{"formula": "In2O3 (amorphous)", "case": "In atom (bonded to 4 O; to 5 O without the defect; 2.53 Å from the defect) at an O vacancy (charge +2; the missing O was bonded to 4 In; nearest metals In at 2.5 Å, In at 2.6 Å, In at 2.6 Å, In at 2.8 Å and In at 3.3 Å)", "xc": "HSE06 on r2SCAN geometries", "remark": "such values missed their lab check, which had only other elements; a learned potential made the glass; the sign means little, as η is near 1", "¹¹⁵In quadrupolar coupling constant C_Q [MHz]": 253}
{"formula": "amorphous Nb2O5", "case": "reaction Nb-O + H2O → Nb-OH + H-O of one molecule with one Nb-O bond, at one 3.99 Å bond picked for a low transition state, with the attacked Nb bonded to 6 O, and the leaving O to 2 Nb at angles of 55° and 167° to the bond", "xc": "PBE0-D3(BJ) on r2SCAN+rVV10 geometries", "remark": "the same calculation in r2SCAN+rVV10 missed its lab check on reaction energies; a learned potential made the glass; other bonds change too; the search is unsure in glasses with a metal; the molecule splits at another bond first; the attacked bond doesn't fully break; counted from a lower form of the glass", "energy of reaction from the separated gas molecule and glass, negative when energetically favored [eV]": -1.05}
{"formula": "diamond cubic silicon", "sg": "Fd-3m, no. 227", "case": "substitutional Ga neighboring substitutional Zn, charge 0, spin 1/2, about Cs symmetry, nucleus: Si with 4 Si at 2.36 to 2.37 Å, 3.82 Å from the atom with the most spin, mean of 2 alike", "xc": "HSE06", "remark": "probably depends on the cell's size", "spin density integrated over the atom's Voronoi cell [electrons]": 0.019, "atomic s spin population ρs (PAW sphere) [electrons]": 0.001, "integrated p spin density inside the atomic PAW sphere [electrons]": 0.009, "d-orbital spin population in the atom's PAW sphere [electrons]": 0.001}
{"formula": "reaction GeCl2(C2H4)(g) + e⁻ → GeCl(C2H4)⁺(g) + Cl⁻(g) + e⁻", "xc": "PBE0-D3(BJ)//ωB97X-D3(BJ)", "remark": "not checked against measurements", "thermochemical threshold at 0 K [eV]": 7.19}
{"formula": "bare C54-phase TiSi2(001)", "case": "reaction HfCl4 → HfCl3* + Cl* at a full inhibitor layer of aniline (bound by aniline → C6H6N* + H*; 4.5 per nm²), less one molecule per cell,, 1.57 nm² cell", "xc": "optB88-vdW//r2SCAN+rVV10", "remark": "not checked against measurements; from a constrained structure, not a true saddle; the inhibitors move aside, over an unknown barrier; the slab has a lower form; the top may be a constrained point on the way into the layer", "ΔE‡ relative to the separated reactants [eV]": -0.04, "change in transition-state energy due to the inhibitor (inhibited − uninhibited, most favorable site on each) [eV]": 3.17}
{"formula": "gas-phase reaction [TiH4]2 → 2 TiH4", "xc": "a collision-limit estimate on PBE0-D3(BJ)", "remark": "not checked against measurements", "upper bound on log10(k∞/s⁻¹) at 200 °C": -4.9, "upper bound on log10(k∞/s⁻¹) at 300 °C": -1.2, "upper bound on log10(k∞/s⁻¹) at 400 °C": 1.3}
{"formula": "non-crystalline In–Ga–Zn oxide with [In]:[Ga]:[Zn] = 4:2:3", "case": "In atom (neighbours O at 2.11, 2.14, 2.21, 2.23, 2.24 and 2.26 Å; nearest metal Zn at 2.93 Å), defect-free, quenched sample 2", "xc": "r2SCAN", "remark": "not checked against measurements; a learned potential made the glass", "initial-state In 1s binding energy relative to the average for indium in the defect-free film [eV]": -0.23}
{"formula": "monoclinic hafnium oxide", "case": "Fe-on-Hf substitution, net spin 4 μB at charge 0 and 5 μB at charge -1", "xc": "HSE06", "remark": "the spin is unsure; from an extrapolated curve; such values missed their lab check", "relaxation energy in charge state 0, from the equilibrium geometry of charge state -1 [eV]": 0.91, "mean number of phonons emitted (Huang–Rhys factor) on relaxing in charge state 0 from the charge -1 geometry": 24}
{"formula": "Cl-covered Si0.75Ge0.25(001)-2×1, coherently strained to Si (−1.0% in-plane strain)", "case": "reaction H(g) + Cl* → HCl(g) (abstraction by a radical) at a surface Si atom, 2.36 nm² cell", "xc": "transition-state theory on HSE06-D3(BJ)//r2SCAN+rVV10 with a CCSD(T) cluster correction", "remark": "r2SCAN+rVV10 missed its lab check on barriers; one random arrangement of the alloy", "log10 of the number of barrier crossings per second per free site from the gas at 1 Torr, 400 °C": 2.1, "log10 of the number of barrier crossings per second per free site from the gas at 1 Torr, 600 °C": 3.1, "log10 of the number of barrier crossings per second per free site from the gas at 1 Torr, 800 °C": 3.6, "log10 of the number of barrier crossings per second per free site from the gas at 1 Torr, 1000 °C": 4.1}
{"formula": "the reaction CH2CHN(CH2)CH2* → CH2CHNCH2* + CH2* on Si-terminated NiSi2(111)", "xc": "rev-vdW-DF2", "remark": "not checked against measurements", "reaction energy E_rxn, non-interacting separate adsorbates [eV]": 0.61}
{"formula": "amorphous InGaZnO4 quenched at 3 K/ps", "case": "O atom (bonded to 1 In and 2 Ga; 3.08 Å from the defect) at an O vacancy (charge 0; the missing O was bonded to 1 In, 1 Ga and 1 Zn; nearest metals In at 1.7 Å, Zn at 2.0 Å, Ga at 2.1 Å, Zn at 2.8 Å and Ga at 3.1 Å)", "xc": "HSE06 on r2SCAN geometries", "remark": "such values missed their lab check; a learned potential made the glass; it may ionize in a larger cell", "nuclear quadrupole coupling constant C_Q of ¹⁷O [MHz]": 4.79}
{"formula": "substitutional Ge atom in the top layer of Pd(111)", "xc": "r2SCAN+rVV10 on rescaled rev-vdW-DF2 geometries", "remark": "the same calculation in rev-vdW-DF2 missed its lab check on pure metals", "substitutional energy of Ge at the Pd site (μ_Ge and μ_Pd from the pure solids) [eV]": -2.15, "segregation energy relative to the equivalent site 4.5 Å below the surface (negative if this site is favored) [eV]": -0.38}
{"formula": "low quartz (silica)", "case": "C at an interstitial site, charge -2, atom: C with 1 O at 1.45 Å and 2 Si at 1.75 Å, part of the defect", "xc": "PBEsol ΔSCF on r2SCAN geometries", "remark": "such values missed their lab check", "C 1s core-level binding energy shift relative to substitutional C on the Si site in charge state 0 [eV]": -11.01}
{"formula": "epitaxial Ru strained to the in-plane lattice of Pd(110)", "case": "3 monolayers", "xc": "r2SCAN+rVV10", "remark": "the program warned about an electronic state; the slab's magnetism may be an artefact", "work function [eV]": 4.45, "shortest distance between the first layer and substrate Pd atoms [Å]": 2.73, "average Bader charge of the first-layer atoms [e]": 0.17, "surface-layer spin moment per atom, magnitude, from Hirshfeld analysis [μB]": 0.59, "surface d-band center vs. EF, top layer [eV]": -1.51}
{"formula": "(100) facet of HfF4", "case": "reaction Hf* + 4 F* + 2 HI(g) → Hf vacancy + HfF2I2(g) + 2 HF(g) at a top Hf atom (originally bonded to 6 F), 1.52 nm² cell", "xc": "rev-vdW-DF2//r2SCAN+rVV10", "remark": "r2SCAN+rVV10 missed its lab check on which materials etch", "overall reaction energy per removed atom [eV]": 3.42}
{"formula": "β-Si3N4(0001) surface with 6.0 NH2 and 6.0 NH groups per nm²", "case": "O atom (in C4H10AlO; bonded to C and Al; accepting 3 H bonds from N) of the adsorbed product of the step N-H* + AlMe2(OiPr) → N-AlMe(OiPr)* + CH4, coverage 0.67 per nm²", "xc": "r2SCAN on r2SCAN+rVV10 geometries", "remark": "the product may have lower forms", "Bader charge on O in the ground state [e]": -1.35, "O Bader charge (core-hole state, incl. hole charge) [e]": -0.78, "change in adsorbate Bader electron population from the ground state to the core-hole state (overestimates electron transfer)": 0.16}
{"formula": "CH3C(O)CHC(CH2)O* → CH3C(CH)O* + CH2CO* step on Si-terminated RhSi(011), MnP prototype, with b < a < c", "xc": "rev-vdW-DF2", "remark": "this method missed its lab check", "ETS − EIS, with the adsorbed reactant as initial state [eV]": 1.24}
{"formula": "anatase (titanium dioxide)", "case": "Zn at an interstitial site", "xc": "HSE06 + a hydrogenic model with r2SCAN's band mass", "remark": "a lower state may be missing; the host's gap is unsure; this method missed its lab check", "(+2/+1) charge transition level above the VBM [eV]": 3.67, "(+2/+1) charge transition level below the CBM [eV]": 0.02, "(+1/0) charge transition level above the VBM [eV]": 3.68, "(+1/0) charge transition level below the CBM [eV]": 0.00}
{"formula": "non-crystalline In–Ga–Zn oxide with [In]:[Ga]:[Zn] = 1:1:2", "case": "10 non-hydroxyl O atoms (those within 4 Å of the defect) at interstitial H (charge -1; as a hydroxyl; nearest metals Zn at 2.4 Å, Ga at 2.6 Å, Ga at 2.7 Å, Zn at 3.0 Å and Ga at 3.0 Å)", "xc": "r2SCAN", "remark": "not checked against measurements; a learned potential made the glass; metals trap two of the electrons, and in HSE06 such forms are almost never as stable as charge +1; without the cell's charged background, about 0.2 eV higher per unit of positive charge", "mean O 1s ΔBE (initial state, same atoms, defective minus defect-free) [eV]": -0.17}
{"formula": "amorphous In-Ga-O with In:Ga = 3:1", "case": "nearest metal to an H on metal at an O vacancy holding one H (charge +1)", "xc": "LAK ΔSCF on r2SCAN geometries", "remark": "not checked against measurements; a learned potential made the glass; without the cell's charged background, about 0.2 eV higher per unit of positive charge", "mean Ga 2p core-level binding-energy shift over 7 Ga sites (relative to the Ga mean in the defect-free film) [eV]": 0.24, "min. ΔBE(Ga 2p) (7 Ga sites, vs. mean Ga BE of the defect-free film) [eV]": -0.13, "XPS binding-energy shift of Ga 2p from the gallium average in the defect-free film (highest value among 7 sites where the probed atom is Ga) [eV]": 0.48}
{"formula": "non-crystalline In–Ga–Zn oxide with [In]:[Ga]:[Zn] = 1:3:6", "case": "O atom (bonded to 1 In, 1 Ga and 1 Zn; 2.85 Å from the defect) at an O vacancy holding one H (charge +1; as H on metal; the missing O was bonded to 1 Ga and 3 Zn; nearest metals Ga at 1.7 Å, Zn at 2.1 Å, Zn at 2.4 Å, Zn at 2.8 Å and Zn at 3.3 Å)", "xc": "HSE06 on r2SCAN geometries", "remark": "such values missed their lab check; a learned potential made the glass", "nuclear quadrupole coupling constant C_Q of ¹⁷O [MHz]": 5.92}
{"formula": "Y-doped polar orthorhombic Hf0.5Zr0.5O2 (Pca2₁) with Y on 6.25% of cation sites and charge-compensating vacancies on 1.56% of O sites", "case": "(001) film at -1% biaxial strain, one quasi-random Hf15Zr15Y2O63 cell, uniform polarization reversal with the polar and spacer layers swapping roles", "xc": "PBEsol", "remark": "the same calculation in r2SCAN+rVV10 missed its lab check; real films switch at far lower fields", "intrinsic Ec from the steepest slope of the path (forward) [MV/cm]": 10.4, "Ec (intrinsic, max. path slope, backward) [MV/cm]": 7.6}
{"formula": "W", "sg": "Im-3m", "case": "jump of one solute Mg atom into a neighboring W vacancy, 2.74 Å jump with fractional vector 0.5, 0.5, 0.5", "xc": "PBEsol", "remark": "not checked against measurements", "energy barrier Eb [eV]": 0.63}
{"formula": "a Si dangling bond (backed by two N and one O) near the interface of Si2N2O on Si(001)", "case": "3.4 Å into the amorphous Si2N2O from interface 2, total charge +1, reaction: Si-H + H on an anion → bare Si + H2", "xc": "r2SCAN + transition-state theory with a kT/h prefactor", "remark": "one path at one site in one model; the bonds that change differ from those named; not checked against measurements", "log10(k_rev/s⁻¹) with zero-point energy correction at 125 °C": 3.5, "log10(k_rev/s⁻¹) with zero-point energy correction at 400 °C": 7.6}